Calculated properties

Task: estimate the PBEsol result for TaNbC2 (Pmmn).
Answer: bulk modulus 332 GPa

Task: estimate the HSE06+D3(BJ) result for Al2Se2S (Cm).
Answer: bulk modulus 48 GPa

Task: estimate the SevenNet-0 (machine-learned potential) result for PdLa₂Si (Amm2, orthorhombic).
Answer: bulk modulus 62 GPa

Q: What does PBEsol give for ZnNaRbO₂ (C2/c, monoclinic)?
A: The bulk modulus is 57 GPa.

Q: What does SevenNet-l3i5 (machine-learned potential) give for BeCd₄S₅ (I4̄m2, tetragonal)?
A: The bulk modulus is 59 GPa.

Task: estimate the PBEsol result for lithium aluminum selenide (R3̄m, rhombohedral).
Answer: bulk modulus 53 GPa

Q: What does PBEsol give for Hg₃Ti₂Hf (P4/mmm, tetragonal)?
A: The bulk modulus is 127 GPa.

Q: What does MACE-MPA-0 (machine-learned potential) give for Sn₃Ag₂Ba (P6/mmm, hexagonal)?
A: The bulk modulus is 39 GPa.

Task: estimate the PBEsol result for HgZnCu₄Cd₂Ba₂ (C222, orthorhombic).
Answer: bulk modulus 56 GPa

Q: What does r2SCAN give for Zn₂AuMg (I4̄m2, tetragonal)?
A: The bulk modulus is 92 GPa.

Task: estimate the PBEsol result for NbV3Pt6Zn2 (I4mm).
Answer: bulk modulus 237 GPa

Q: What does r2SCAN give for CaSrSb₄ (P1̄, triclinic)?
A: The bulk modulus is 35 GPa.

Q: What does PBEsol give for AgMg2GaS4 (I-42m)?
A: The bulk modulus is 64 GPa.

Task: estimate the PET-OMat-S (machine-learned potential) result for Ru₃Sc₃BP₂ (P6̄2m, hexagonal).
Answer: bulk modulus 175 GPa

Q: What does rigid-ion Morse (force field) give for SnTi₂Ca₂O₈ (C2/m, monoclinic)?
A: The bulk modulus is 125 GPa.

Q: What does LDA give for SrCaAuP (F-43m)?
A: The bulk modulus is 62 GPa.